First-principles data

SrCa2Cd2As2Se2 (R-3m); hybrid DFT (HSE06); computed minimum vertical gap between the valence and conduction bands: 1.80 eV
monoclinic BPS4 (P21, no. 4); the study of doping limits (r2SCAN+rVV10, against HSE06's band edges); E_C − E_F at the n-type doping limit: 0.42 eV
trigonal Be5MgSr3As6 (P31m, no. 157); r2SCANh; enthalpy of formation: -0.79 eV atom⁻¹
orthorhombic Re2Ca2O7 (Cmc21, no. 36); DFT (r2SCAN); shear modulus: 67 GPa; Young's modulus (Y): 172 GPa
orthorhombic RhCoAs (Pnma, no. 62); DFT (r2SCAN); bulk modulus B: 203 GPa
tetragonal Tc2Pb8O11 (P4/nnc, no. 126); DFT (r2SCAN); bulk modulus B: 34 GPa
HfPt5Sn (P4/mmm); DFT-LDA; ρ: 17.91 g cm⁻³; ΔE vs. competing phases: 30 meV/atom; density of states at the Fermi energy: 0.08 per eV per atom
cubic Ti2Tl2O7 (Fd-3m, no. 227); DFT (r2SCAN); V/N: 11.8 Å³/atom
orthorhombic PdSr2O3 (Imm2, no. 44); r2SCAN+rVV10; ρ: 6.13 g cm⁻³; cohesive energy per atom: 5.15 eV atom⁻¹ [experiment: PdSr2O3 (Immm): density = 6.06 g/cm³ (X-ray density, X-ray powder diffraction)]
triclinic Zr3Sc4O12 (P-1, no. 2), (112) slab; DFT (r2SCAN); specific surface energy: 0.99 J/m2
Ni4Cu2Be3Si3 (I4/mmm); DFT (r2SCAN); V/N: 10.1 Å³/atom
clathrate-I Ge, substitutional P dopant (P_Ge); a hydrogen-like model (on r2SCAN's band mass) (remark: a hydrogen-like estimate); E_C − E_D for P (HSE06): 0.07 eV; HSE06 energy separation between the deepest defect level and the nearest band edge: 0.07 eV
monoclinic AgGd15Ca8O32 (C2/m, no. 12); DFT (r2SCAN) (remark: the magnetic order is undecided); max. atomic moment: 6.85 Bohr magnetons; saturation magnetization: 0.09 T; ferromagnetic stabilization energy relative to the lowest competing magnetic order: -4 meV per magnetic atom
triclinic AlVP4O14 (P-1, no. 2); r2SCAN+rVV10; net spin moment: 0.00 μ_B/atom
tetragonal ZrHf2Si2 (P4/mbm, no. 127), (100) slab; DFT (r2SCAN); work function Φ: 3.69 eV
orthorhombic BeB2C2 (Pmmn, no. 59); DFT (r2SCAN); enthalpy of formation: -0.15 eV atom⁻¹
triclinic TiRbO3 (P-1, no. 2); DFT (r2SCAN); enthalpy of formation: -2.57 eV atom⁻¹
hexagonal Ti3CaSr2Si3 (P63/mcm, no. 193); DFT (r2SCAN); enthalpy of formation: -0.10 eV atom⁻¹
monoclinic V2Ca4O9 (P21/c, no. 14); r2SCAN+U; shear modulus: 27 GPa; Young's modulus (Y): 72 GPa
tetragonal AlPdTe2 (I-42d, no. 122), (112) slab; r2SCAN+rVV10; specific surface energy: 0.15 J/m2
trigonal ScGeSe3 (P-31m, no. 162); a fit to the RPA's screening (on r2SCAN's bands); inverse screening radius: 1.22 Å⁻¹
HgSn15S16 (Cmc21), interstitial H; r2SCAN+rVV10, against HSE06's band edges; depth of the donor charge transition level from the CBM: 0.93 eV; acceptor ionization energy: 0.36 eV; deepest defect transition level, from the nearer of the VBM and CBM: 0.36 eV; formation energy of H_i⁺ at the VBM: 0.63 eV
trigonal Nd3La5O12 (P3m1, no. 156); hybrid DFT (HSE06) (remark: 4f moments left out); net spin moment: 0.00 μ_B/atom
orthorhombic Ru2Ca2SrO7 (Cmc21, no. 36); r2SCAN+rVV10; shear modulus: 65 GPa; Young's modulus (Y): 174 GPa
monoclinic Ba2SiTe2S2 (P21/m, no. 11); DFT (r2SCAN); clamped-ion permittivity ε_∞ computed with the r2SCAN functional: 5.52
BaCaCdGa2GeO8 (Pc); hybrid DFT (HSE06); computed E_gap: 4.23 eV
tetragonal Al2TaMg (P4/mmm, no. 123); DFT (r2SCAN); enthalpy of formation: -0.11 eV atom⁻¹
tetragonal Bi2Pb2O4Te (I4/mmm, no. 139); r2SCAN+rVV10; V/N: 19.9 Å³/atom
trigonal FeAsO7S (P-3, no. 147); r2SCAN+U+rVV10; exfoliation energy: 18.3 meV Å⁻²
Cu3Ga4Se8 (P-4); r2SCAN+rVV10; enthalpy of formation: -0.56 eV atom⁻¹
trigonal BeCu7Sc4 (P-3m1, no. 164); DFT (r2SCAN); ρ: 6.06 g cm⁻³; ΔE vs. competing phases: 16 meV/atom; cohesive energy per atom: 4.16 eV atom⁻¹; density of states at the Fermi energy: 0.66 per eV per atom
NiIrSb2 (P-3m1); optB86b-vdW; net spin moment: 0.00 μ_B/atom